According to ωB97M-V/SMD//B3LYP-D4 with no outer waters, the aqueous [MoO2(C6H5O2)(OH)(H2O)] complex (distorted octahedral, singlet, ligand bound by 1 phenolic O and 1 phenolic OH, protonated at coordinated phenolic O; ligand, in any protonation state: catecholate) has a HOMO energy of -8.433 eV, an energy of the lowest unoccupied molecular orbital (which may be diffuse) of 0.033 eV, a continuum solvation energy of -129.3 kJ/mol and a dipole moment μ of 12.68 D. According to rev-vdW-DF2//r2SCAN+rVV10, atomic O adsorbed on α-cristobalite SiO2(101) with 4.9 Si-H per nm² (coverage 0.61 per nm², reacted: OH (with H from the surface, on Si)) (remark: not checked against measurements; other products may be lower) has a reactive adsorption energy from the gas (negative if exothermic) of -6.51 eV. According to HSE06 on r2SCAN geometries, Se_Sb at the ISF on the (111) plane in gallium antimonide (GaSb) [F-43m, cubic] (charge +1) (remark: not checked against measurements) has a dopant segregation energy at the site closest to the fault plane, taken from the side of the polar fault with the lower dopant energy, negative values meaning segregation is favored of -0.006 eV. According to r2SCAN, an O atom (bonded to 1 In, 1 Ga and 1 Zn; 3.45 Å from the defect) at interstitial H (charge -1; as a hydroxyl; nearest metals Ga at 2.5 Å, Ga at 2.5 Å, Ga at 2.8 Å, Ga at 2.9 Å and In at 3.0 Å) in amorphous-phase InGaZnO4 (remark: such values missed their lab check; a learned potential made the glass; metals trap two of the electrons, and in HSE06 such forms are almost never as stable as charge +1; includes a lasting rearrangement of the glass) has a ¹⁷O quadrupolar coupling constant C_Q of 5.20 MHz and an asymmetry ηQ of the quadrupole coupling tensor of 0.23. At the a collision-limit estimate on ωB97M-V//PBE0-D3(BJ) level, the gas-phase reaction RuCp(allyl)(CO) → RuCp(allyl) + CO (remark: not checked against measurements) shows a log10 k∞ (s⁻¹), upper bound, 200 °C of -2.5, a log10 k∞ (s⁻¹), upper bound, 300 °C of 1.1 and a log10 k∞ (s⁻¹), upper bound, 400 °C of 3.6. At the PBEsol level, anti-site disordering in AlOs [Pm-3m, cubic] (long-range order parameter 0.75, where 1 is ordered and 0 random) shows a crystallographic density Dx of 13.1 g/cm^3 and a relative volume difference from the pristine crystal with the same number of sites (uncertain by 0.5 percentage points or more) of 2.1 %. According to LAK with a full core hole on r2SCAN geometries, an O atom (neighbours In at 2.08 Å (which has 5 O), In at 2.10 Å (5 O), In at 2.16 Å (5 O)) in a-InGaZnO (In:Ga:Zn = 3:1:2) (defect-free, quenched sample 1, 1 eV broadening, energy scale calibrated to ZnO's measured peak) (remark: such values missed their lab check; a learned potential made the glass) has a X-ray absorption onset E_onset at the O K edge (0.25 Mb criterion) of 530.82 eV, an O K-edge XAS intensity-weighted average energy (IWAE, 528–548 eV) of 538.31 eV, an E_peak (O K-edge XAS, peak 1 of 3) of 532.3 eV, an O K-edge photoabsorption peak location (no. 2 of 3) of 536.7 eV and an E_peak (O K-edge absorption, peak 3 of 3) of 540.8 eV. At the B2GP-PLYP-D3(BJ)//ωB97X-D3(BJ) level, the gas-phase ion-pair formation e⁻ + Ti(NMe2)2(OH) → Ti(NMe2)2⁺ + OH⁻ + e⁻ (remark: not checked against measurements) shows a thermodynamic threshold (T = 0 K) of 9.23 eV. According to PBEsol + Landauer transport, the asymmetric 64° grain boundary (8 -9 1 12)/(3 2 -5 -18) in hcp Ru (remark: the same calculation in r2SCAN missed its lab check; a form of nearly equal energy has another resistance) has an area-specific resistance of 0.692 fΩ m², a ⟨R⟩ for electrons impinging from the (8 -9 1 12) grain of 53.4 %, a ⟨R⟩ for electrons impinging from the (3 2 -5 -18) grain of 55.2 % and an area-normalised Landauer conductance, G/A of 0.7850 ×10¹⁵ S/m². According to B2GP-PLYP-D3(BJ)//ωB97X-D3(BJ), the gas-phase dissociative electron attachment e⁻ + BMe2I → BMeI + CH3⁻ (remark: not checked against measurements) has a thermodynamic threshold (T = 0 K) of 4.40 eV. At the PBEsol on HSE06 geometries level, Co on the Hf site (Co_Hf) in monoclinic hafnium oxide (charge +2, spin 3/2, about C1 symmetry, nucleus: Hf with 7 O at 2.02 to 2.30 Å, 3.85 Å from the atom with the most spin) (remark: hardly checked against measurements for such a metal; a lower, rearranged state exists; the ground state is unsure; another electronic state than HSE06's; the isotropic part lacks core polarization) shows an isotropic hyperfine coupling constant of ¹⁷⁷Hf of -6.42 MHz and a ¹⁷⁷Hf anisotropic hyperfine parameter b (A∥ = a + 2b) of -0.25 MHz. According to B2GP-PLYP-D3(BJ)//ωB97X-D3(BJ), the polar dissociation of an isolated Nb(NH2)4 molecule to Nb(NH2)3⁺ and NH2⁻ by electron impact (remark: not checked against measurements) has a thermodynamic threshold (T = 0 K) of 9.03 eV. According to PBE0-D3(BJ)//ωB97X-D3(BJ), gaseous B(NMe2)2 (name: bis(dimethylamido)boron) (remark: not checked against measurements) has a first vertical ionization energy of 6.57 eV and an adiabatic IE of 5.02 eV. According to harmonic transition-state theory on RPBE//rev-vdW-DF2, the conversion of adsorbed CH2CHCH2O and adsorbed oxygen into adsorbed CH2CHCHO and adsorbed OH on Rh(111) has a log10 of the forward rate constant in s⁻¹ at 200 °C, per site at unit coverages of 1.6, a log10 of the forward rate constant in s⁻¹ at 300 °C, per site at unit coverages of 3.6, a log10 of the forward rate constant in s⁻¹ at 400 °C, per site at unit coverages of 5.0 and a log10 of the site-normalized backward rate constant in s⁻¹ at unit coverages, 300 °C of 0.8. At the LAK on r2SCAN geometries level, an O atom (bonded to 3 Ga at 1.84 to 1.89 Å) in amorphous In-Ga-Zn oxide (In:Ga:Zn = 2:3:1) (defect-free, quenched sample 1) (remark: such values missed their lab check; a learned potential made the glass) shows a ¹⁷O quadrupolar coupling constant C_Q of 5.04 MHz. At the transition-state theory on r2SCAN+rVV10 level, the reaction B-N + H2 → B-H + H-N of one molecule with one B-N bond in amorphous BN with sp² bonding (at one 1.51 Å bond picked for a low transition state and for a low product, with the attacked B bonded to 3 N, and the leaving N to 3 B at angles of 105° and 135° to the bond) (remark: not checked against measurements; the glass is a bond-switching model; the highest of 3 saddles; no tunnelling or back reaction) shows a log10 of the attempt frequency in s⁻¹ at 25 °C, including the zero-point energy factor of 12.9, an intrinsic rate constant at 400 °C with the molecule in place at the bond (log10 of the value in s⁻¹) of 5.3, a base-10 logarithm of the per-bond reaction rate in s⁻¹ under equilibrium with the gas phase (p = 1 bar, T = 400 °C) of -1.6, a log10 of the attempt frequency in s⁻¹ at 400 °C, including the zero-point energy factor of 12.8, an intrinsic rate constant at 900 °C with the molecule in place at the bond (log10 of the value in s⁻¹) of 8.4 and a base-10 logarithm of the per-bond reaction rate in s⁻¹ under equilibrium with the gas phase (p = 1 bar, T = 900 °C) of 2.2. At the B2GP-PLYP-D3(BJ)//ωB97X-D3(BJ) level, the ionizing electron–Hf(NH2)2 collision producing Hf(NH2) + NH2⁺ + 2e in the gas phase (remark: not checked against measurements; the spin-orbit correction may lower a closed shell slightly too much) shows a thermodynamic threshold (T = 0 K) of 15.56 eV. At the ωB97X-D3(BJ) level, gaseous W(O)H⁻ (triplet, anion of: hydridooxotungsten) shows a zero-point vibrational energy (ZPVE) of 0.193 eV. According to rev-vdW-DF2, the CH3NH adsorbate on a Sc/Si-terminated ScSi(010) slab (bulk axes c < a < b) has a d_min(N–Sc), adsorbate N to surface Sc of 2.28 Å, a longest C-H bond length in the adsorbate of 1.11 Å, a d_C–N of the adsorbed species of 1.48 Å and a d_N–H of the adsorbed species of 1.03 Å. According to optB88-vdW//rev-vdW-DF2, CH3I* on Cu(111) (remark: the same calculation in rev-vdW-DF2 missed its lab check on binding energies) has an adsorption Gibbs free energy ΔG_ads(T, p) at T = 200 °C and p = 10 Pa, harmonic approximation of 0.47 eV, an adsorption Gibbs free energy ΔG_ads(T, p) at T = 300 °C and p = 10 Pa, harmonic approximation of 0.68 eV and an adsorption Gibbs free energy ΔG_ads(T, p) at T = 400 °C and p = 10 Pa, harmonic approximation of 0.89 eV. According to ωB97M-V/SMD//B3LYP-D4 with no outer waters, aqueous [MoF5(H2O)]²⁻ (octahedral, quartet) has a WBI_min(Mo–F) of 0.41, a highest Wiberg bond index (WBI) between Mo and F of 0.46 and a Mo–OH₂ bond order (Wiberg) of 0.26. According to r2SCAN, an O atom (bonded to 1 In, 1 Ga and 1 Zn; 3.26 Å from the defect) at interstitial H (charge +1; as a hydroxyl; nearest metals Ga at 2.4 Å, Zn at 2.5 Å, Ga at 2.9 Å, In at 3.0 Å and In at 3.0 Å) in a-InGaZnO (In:Ga:Zn = 1:3:2) (remark: not checked against measurements; a learned potential made the glass; without the cell's charged background, about 0.2 eV higher per unit of positive charge; with the core hole its sign may differ) has an initial-state O 1s core-level shift (CLS) from the mean O binding energy in the defect-free film of -0.10 eV and an initial-state O 1s core-level shift (CLS) from the same atom's binding energy in the pristine structure of 0.51 eV. At the PBEsol on rescaled r2SCAN geometries level, a N interstitial (N_i) in vanadium (V) [Im-3m, cubic] (most stable site, N next to 6 V, N taken from NH3 with release of H2) (remark: the same calculation in r2SCAN missed its lab check on heats of solution; run without spin, though r2SCAN would give the crystal moments) shows a solution energy without ZPE correction of -2.01 eV and an impurity solution energy after r2SCAN zero-point correction of -2.41 eV. According to rev-vdW-DF2, solid W(C4H7)(C5H5)(CO)2 (C4H7 has SMILES C=C([CH2-])C) (molecular crystal, space group P21/c, 4 formula units per primitive cell, hypothetical packing copied from the Cr analogue) has a volumetric mass density of 2.298 g/cm^3 and a unit-cell length along the unique axis of 9.322 Å. At the binary-encounter-Bethe (BEB) theory on Hartree-Fock orbitals with an ωB97M-V threshold level, gaseous RuCp(CO)2 (name: dicarbonyl(cyclopentadienyl)ruthenium) (remark: not checked against measurements; Hartree-Fock's electronic state may differ from DFT's) shows a total electron-impact ionization cross section Q_ion(8 eV) of 0.106 Å², a total electron-impact ionization cross section Q_ion(10 eV) of 0.502 Å², a total electron-impact ionization cross section Q_ion(12 eV) of 1.39 Å², a total electron-impact ionization cross section Q_ion(15 eV) of 3.02 Å², a total electron-impact ionization cross section Q_ion(20 eV) of 6.61 Å² and a total electron-impact ionization cross section Q_ion(30 eV) of 12.9 Å². According to optB88-vdW//r2SCAN+rVV10, the reaction HfCp(NMe2)3 → C11H22HfN3* + H* (by C-H scission; HfCp(NMe2)3 = (cyclopentadienyl)tris(dimethylamido)hafnium) at a full inhibitor layer of diethyl sulfide (bound by Et2S → C2H5S* + C2H5*; 2.7 per nm²), less one molecule per cell, on bare W(110) (1.48 nm² cell) (remark: not checked against measurements; the inhibitors move aside, over an unknown barrier) has an E(adsorbed products) − E(separated reactants) of -1.36 eV. According to ωB97X-D3(BJ), MoCl5 + HN(CH3)2 → Mo(N(CH3)2)Cl4 + HCl (protonolysis, gas phase) has a r_Mo–N (new bond in product 1) of 1.84 Å, a BO_Mayer(Mo–N) of the new bond in product 1 of 1.39, a Hirshfeld charge of Mo in the first product of 0.70 e, a newly formed H–Cl bond distance in product 2 of 1.28 Å and a Mayer bond order of the second product's new hydrogen–chlorine bond of 0.99. At the r2SCAN level, Ge_In with added H near the a-HfO2/a-In3GaZn2O8 interface (3.3 Å into the amorphous In3GaZn2O8 from interface 1) (remark: one site in one model; its depth differs with its charge; this method missed its lab check) shows a length of the O-H bond, charge +2 of 0.978 Å, a harmonic ν(O-H) at charge state +2 of 3515 1/cm, an anharmonically corrected O-H stretching frequency, q = +2 of 3287 1/cm, a harmonic O–D stretching frequency, charge state +2 of 2559 1/cm and an anharmonic stretch wavenumber of the O-D bond, charge +2 of 2439 1/cm. At the RPBE//rev-vdW-DF2 level, a layer of atomically adsorbed fluorine on the Si termination of ZrSi2(021) (axis convention c < a < b) (0.92 nm² cell) (remark: not checked against measurements) shows an average formation energy per adsorbate at a coverage of 1.1 nm⁻², relative to gas-phase F2 of -3.87 eV. At the scalar-relativistic PBE0 level, an isolated pair of neutral H and Rb atoms (lowest electronic state found, relative to the separate atoms) (remark: not checked against measurements) shows an interatomic potential energy U(r) at r = 0.05 Å of 7143.9 eV, an interatomic potential energy U(r) at r = 0.07 Å of 4477.8 eV, an interatomic potential energy U(r) at r = 0.1 Å of 2630.6 eV, an interatomic potential energy U(r) at r = 0.125 Å of 1835.2 eV, an interatomic potential energy U(r) at r = 0.15 Å of 1336.0 eV and an interatomic potential energy U(r) at r = 0.2 Å of 769.9 eV. According to scalar-relativistic PBE0, a single gas-phase pair of neutral Ag and W atoms (lowest electronic state found, head-on collision, by centre-of-mass energy) (remark: not checked against measurements) has a classical turning point at 300 eV of 0.962 Å, a classical turning point at 1000 eV of 0.729 Å and a classical turning point at 3000 eV of 0.537 Å. At the r2SCAN level, Bi2Te3-type indium(III) telluride [R-3m, rhombohedral] (r2SCAN structure) (remark: without dispersion, so weakly bound layers or chains may lie too far apart) shows an average Fermi velocity of 5.19 ×10⁵ m/s.